First-principles data

Formula; Symmetry; System; Theory; Remark; Result
YSH; P63/mmc; on the lattice of CeSH; PBEsol; -; lowest optical phonon frequency at Γ (imaginary shown as negative) 112.5 cm-1
CdPb3Se3Te; R3m; -; HSE06; -; lowest optical phonon frequency at Γ (imaginary shown as negative) 35.34 cm-1
rhombohedral AcKSe2; R-3m, no. 166; -3% biaxial strain in the (0001) plane, other dimensions held; PBEsol; -; "lowest optical phonon frequency at Γ (imaginary shown as negative) 95.35 cm-1; ⟨ε∞⟩ 5.282; n∞ (orientational average) 2.298; Δn (ne − no) -0.279"
KTaO3; Cmmm; -; PBEsol; doubtful; lowest optical phonon frequency at Γ (imaginary shown as negative) 54.56 cm-1